First-principles data

hexagonal Li3P in P63/mmc, (10-10) surface, 14.6 Å film by DFT-PBE (remark: doubtful: it includes the strain energy of another functional's geometry) -> E_surf 1.43 J/m^2
FeCoNiAl in P4mm, (110) surface, 8.1 Å film by DFT-PBEsol -> E_surf 2.00 J/m^2